MgO (Fm-3m), interstitial H next to interstitial H, charge +1, spin 1/2, about D2h symmetry, nucleus: Mg with 6 O at 2.03 to 2.14 Å, 2.03 Å from the atom with the most spin, mean of 4 alike
functional: PBEsol on HSE06 geometries
remark: this charge is never the stable one
quadrupole coupling eQVzz/h of ²⁵Mg: -3.31 MHz
net spin on the atom (in its Voronoi cell): 0.006 electrons

polar orthorhombic (Pca21) Hf0.75Zr0.25O2 with uncompensated vacancies on 1.56% of the O sites, stress-free, one quasi-random Hf24Zr8O63 cell, uniform polarization reversal with oxygen crossing the cation planes, through Pbcm
functional: r2SCAN+rVV10
remark: this method missed its lab check; real films switch at far lower fields
intrinsic coercive field from the path's steepest slope (forward): 16.2 MV/cm
intrinsic coercive field from the path's steepest slope (backward): 16.1 MV/cm

atomic hydrogen adsorbed as a layer on Si-terminated Mo₅Si₃(110), supercell area of 1.01 nm²
functional: RPBE//rev-vdW-DF2
remark: not checked against measurements
mean formation energy per adsorbate (1.0 per nm², against H2(g)): -0.42 eV
mean formation energy per adsorbate (4.0 per nm², against H2(g)): -0.33 eV
mean formation energy per adsorbate (6.0 per nm², against H2(g)): -0.25 eV
mean formation energy per adsorbate (8.0 per nm², against H2(g)): -0.20 eV
mean formation energy per adsorbate (9.9 per nm², against H2(g)): -0.16 eV
mean formation energy per adsorbate (11.9 per nm², against H2(g)): -0.11 eV

gaseous Re(O)Me, name: methyloxorhenium
functional: PBE0-D3(BJ)//ωB97X-D3(BJ)
electronic energy of the quintet relative to the triplet: 0.07 eV